| formula | space group | system | method | theoretical band gap [eV] |
|---|---|---|---|---|
| Na$_{3}$TaNb$_{2}$O$_{9}$ | P$\bar{3}$m1 | under 15 GPa | HSE06@PBE | 3.8 |